When the gas-phase dissociative ionization e⁻ + InMe(SMe) → InMe + SMe⁺ + 2 e⁻ is calculated with ωB97M-V//ωB97X-D3(BJ) (remark: not checked against measurements), the thermochemical threshold energy at 0 K is 10.74 eV.
We ran CCSD(T)//ωB97X-D3(BJ) on the electron-induced loss of a singly charged chlorine cation from gas-phase RhCl4 leaving neutral RhCl3 and 2 free electrons (remark: not checked against measurements; a ground state's spin is unsure) and found that its thermochemical threshold energy at 0 K is 14.81 eV.
We ran PBE0-D3(BJ)//ωB97X-D3(BJ) on electron-impact ion-pair formation from gas-phase BFBr2 giving BFBr⁺ and Br⁻ (remark: not checked against measurements) and found that its thermochemical threshold energy at 0 K is 8.81 eV.
When the C⁻ + H channel of DEA to gaseous CH is calculated with ωB97M-V//ωB97X-D3(BJ) (remark: not checked against measurements), the thermochemical threshold energy at 0 K is 2.13 eV.
We ran B2GP-PLYP-D3(BJ)//ωB97X-D3(BJ) on the gas-phase dissociative electron attachment e⁻ + Zr(OiPr)4 → Zr(OiPr)3 + OiPr⁻ (remark: not checked against measurements) and found that its thermochemical threshold energy at 0 K is 3.28 eV.
When the gas-phase ion-pair formation e⁻ + MoCl4(NEt2) → MoCl4⁻ + NEt2⁺ (rearranged) + e⁻ is calculated with B2GP-PLYP-D3(BJ)//ωB97X-D3(BJ) (remark: not checked against measurements), the thermochemical threshold energy at 0 K is 4.59 eV.
We ran PBE0-D3(BJ)//ωB97X-D3(BJ) on the gas-phase dissociative ionization e⁻ + NbO2Cl → NbO2 + Cl⁺ + 2 e⁻ (remark: not checked against measurements) and found that its thermochemical threshold energy at 0 K is 17.64 eV.
We ran ωB97M-V//ωB97X-D3(BJ) on the gas-phase dissociative ionization e⁻ + SnH3(NHMe) → SnH3⁺ + NHMe + 2 e⁻ (remark: not checked against measurements) and found that its thermochemical threshold energy at 0 K is 10.35 eV.
We ran ωB97M-V//ωB97X-D3(BJ) on the electron-induced breakup of a free Au(PH3) molecule into atomic gold, the PH3⁺ cation and 2 outgoing electrons (remark: not checked against measurements) and found that its thermochemical threshold energy at 0 K is 10.57 eV.
When the gas-phase DEA reaction BF(OH)2 + e⁻ → B(OH)2⁻ + F is calculated with r²SCAN-D4//ωB97X-D3(BJ) (remark: not checked against measurements), the thermochemical threshold energy at 0 K is 6.77 eV.
We ran B2GP-PLYP-D3(BJ)//ωB97X-D3(BJ) on the gas-phase ion-pair formation e⁻ + SiH3(CH2tBu) → SiH3⁻ + CH2tBu⁺ (rearranged) + e⁻ (remark: not checked against measurements) and found that its thermochemical threshold energy at 0 K is 8.77 eV.
We ran r²SCAN-D4//ωB97X-D3(BJ) on the gas-phase EI fragmentation C5F12 + e⁻ → [CF3CFCF2CF2CF3]⁺ (rearrangement ion) + F + 2e⁻ (parent molecule: perfluoropentane) and found that its thermochemical threshold energy at 0 K is 13.99 eV.
When electron ionization of gaseous Se(SiH3)Cl with neutral loss of SeCl to leave SiH3⁺ and 2 free electrons is calculated with r²SCAN-D4//ωB97X-D3(BJ) (remark: not checked against measurements), the thermochemical threshold energy at 0 K is 11.19 eV.
We ran B2GP-PLYP-D3(BJ)//ωB97X-D3(BJ) on the gas-phase dissociative ionization e⁻ + TeCl(OiPr) → TeCl + OiPr⁺ (rearranged) + 2 e⁻ (remark: not checked against measurements) and found that its thermochemical threshold energy at 0 K is 7.95 eV.
We ran ωB97M-V//ωB97X-D3(BJ) on the gas-phase dissociative ionization e⁻ + PMe2(OtBu) → PMe(OtBu)⁺ + CH3 + 2 e⁻ (remark: not checked against measurements) and found that its thermochemical threshold energy at 0 K is 9.74 eV.
When the gas-phase dissociative ionization e⁻ + HfCl2(OH) → HfCl2⁺ + OH + 2 e⁻ is calculated with PBE0-D3(BJ)//ωB97X-D3(BJ) (remark: not checked against measurements), the thermochemical threshold energy at 0 K is 13.05 eV.
We ran B2GP-PLYP-D3(BJ)//ωB97X-D3(BJ) on the gas-phase dissociative ionization e⁻ + SiMe(OEt) → Si(OEt) + CH3⁺ + 2 e⁻ (remark: not checked against measurements) and found that its thermochemical threshold energy at 0 K is 12.82 eV.
We ran PBE0-D3(BJ)//ωB97X-D3(BJ) on the gas-phase ion-pair formation e⁻ + IrMeF → IrF⁻ + CH3⁺ + e⁻ (remark: not checked against measurements; a ground state's spin is unsure) and found that its thermochemical threshold energy at 0 K is 11.12 eV.
When the gas-phase dissociative ionization e⁻ + AlMe2(NH2) → AlMe2 + NH2⁺ + 2 e⁻ is calculated with ωB97M-V//ωB97X-D3(BJ) (remark: not checked against measurements), the thermochemical threshold energy at 0 K is 15.88 eV.
When the gas-phase ion-pair formation e⁻ + BCl2(StBu) → BCl2⁻ + StBu⁺ (rearranged) + e⁻ is calculated with ωB97M-V//ωB97X-D3(BJ) (remark: not checked against measurements), the thermochemical threshold energy at 0 K is 9.35 eV.
When the gas-phase DI channel e⁻ + MoOClBr → 2e⁻ + MoOCl⁺ + Br is calculated with r²SCAN-D4//ωB97X-D3(BJ) (remark: not checked against measurements), the thermochemical threshold energy at 0 K is 12.23 eV.
When the gas-phase dissociative electron attachment e⁻ + GeCl(NMe2) → GeCl + NMe2⁻ is calculated with ωB97M-V//ωB97X-D3(BJ) (remark: not checked against measurements), the thermochemical threshold energy at 0 K is 2.81 eV.
When the gas-phase ion-pair formation e⁻ + Sb(NMe2)3 → Sb(NMe2)2⁺ + NMe2⁻ + e⁻ is calculated with PBE0-D3(BJ)//ωB97X-D3(BJ) (remark: not checked against measurements), the thermochemical threshold energy at 0 K is 7.81 eV.
We ran B2GP-PLYP-D3(BJ)//ωB97X-D3(BJ) on the reaction CF3CF=CHF(g) + e⁻ → CF3CFCF⁻(g) + H(g) (parent molecule: (Z)-1,2,3,3,3-pentafluoropropene) (remark: not checked against measurements) and found that its thermochemical threshold energy at 0 K is 2.17 eV.